At the DFT (r2SCAN) level, Ga substituting for Sn in Cs2SnCl2At2 in I4/mmm (1 in 5) shows a substitutional energy of 0.61 eV.